PBEsol+D3(BJ) run on Ga4S3Te (P3m1) finished: shear modulus (Hill average) = 23.50 GPa, Young's modulus (Hill average) = 58.73 GPa, elastic constant C11 = 97.60 GPa, elastic constant C12 = 29.02 GPa, elastic constant C13 = 15.42 GPa, elastic constant C33 = 55.14 GPa
DFT-PBEsol run on NNaSeSr2 (P4/mmm) finished: shear modulus (Hill average) = 34.49 GPa, Young's modulus (Hill average) = 83.26 GPa, elastic constant C11 = 111.3 GPa, elastic constant C12 = 23.90 GPa, elastic constant C13 = 15.98 GPa, elastic constant C33 = 94.47 GPa
DFT-PBEsol run on Al2Ga2PSb3 (Pmm2) finished: shear modulus (Hill average) = 33.21 GPa, Young's modulus (Hill average) = 83.79 GPa, Poisson's ratio (Hill average) = 0.261, Vickers hardness (empirical estimate) = 5.015 GPa, longitudinal speed of sound in a polycrystal = 4.716 km/s, transverse speed of sound in a polycrystal = 2.680 km/s
Stillinger-Weber (force field) run on Hg4SSeTe2 (P-42m) finished: shear modulus (Hill average) = 16.55 GPa, Young's modulus (Hill average) = 44.62 GPa, elastic constant C11 = 65.02 GPa, elastic constant C12 = 39.28 GPa, elastic constant C13 = 41.47 GPa, elastic constant C33 = 66.59 GPa
PET-OMAD-S (machine-learned potential) run on arsenopyrite (iron arsenide sulfide), P = 1.5 GPa finished: shear modulus (Hill average) = 113.3 GPa, Young's modulus (Hill average) = 273.2 GPa, Poisson's ratio (Hill average) = 0.206, longitudinal speed of sound in a polycrystal = 6.837 km/s, transverse speed of sound in a polycrystal = 4.160 km/s, elastic Debye temperature = 570.8 K
MACE-MPA-0 (machine-learned potential) run on GeO12Si2SnSr4 (P1) finished: shear modulus (Hill average) = 30.16 GPa, Young's modulus (Hill average) = 76.66 GPa, highest zone-centre vibration of the computed cell = 947.8 cm⁻¹, Poisson's ratio (Hill average) = 0.271, longitudinal speed of sound in a polycrystal = 4.789 km/s, transverse speed of sound in a polycrystal = 2.684 km/s
EAM (force field) run on Co2CuNiPt2 (I4/mmm) finished: shear modulus (Hill average) = 56.19 GPa, Young's modulus (Hill average) = 153.6 GPa, highest zone-centre vibration of the computed cell = 267.4 cm⁻¹, energy of mixing from Co2Pt3Cu and Co2Ni3Cu in the P4/mmm structure = -19.43 meV/atom, Poisson's ratio (Hill average) = 0.367, longitudinal speed of sound in a polycrystal = 4.311 km/s
Stillinger-Weber (force field) run on HgSeTe3Zn3 (Amm2) finished: shear modulus (Hill average) = 23.75 GPa, Young's modulus (Hill average) = 63.33 GPa, Poisson's ratio (Hill average) = 0.334, longitudinal speed of sound in a polycrystal = 3.869 km/s, transverse speed of sound in a polycrystal = 1.934 km/s, elastic Debye temperature = 212.5 K
PET-OMat-S (machine-learned potential) run on ZrWIr6 (P-6m2) finished: shear modulus (Hill average) = 169.9 GPa, Young's modulus (Hill average) = 428.5 GPa, elastic constant C11 = 534.9 GPa, elastic constant C12 = 178.3 GPa, elastic constant C13 = 164.8 GPa, elastic constant C33 = 605.5 GPa
DFT (LDA) run on BiS2SbTe (Cm) finished: shear modulus (Hill average) = 27.70 GPa, Young's modulus (Hill average) = 69.15 GPa, highest zone-centre vibration of the computed cell = 245.4 cm⁻¹, Poisson's ratio (Hill average) = 0.248
PET-OMAD-S (machine-learned potential) run on C4NbTaW2 (Pmmm) finished: shear modulus (Hill average) = 143.2 GPa, Young's modulus (Hill average) = 374.5 GPa, Poisson's ratio (Hill average) = 0.308, longitudinal speed of sound in a polycrystal = 6.187 km/s, transverse speed of sound in a polycrystal = 3.260 km/s, elastic Debye temperature = 493.6 K
MACE-MPA-0 (machine-learned potential) run on BaBrClH4O2 (Cm) finished: shear modulus (Hill average) = 4.91 GPa, Young's modulus (Hill average) = 13.44 GPa, Poisson's ratio (Hill average) = 0.368, longitudinal speed of sound in a polycrystal = 3.174 km/s, transverse speed of sound in a polycrystal = 1.451 km/s, elastic Debye temperature = 171.6 K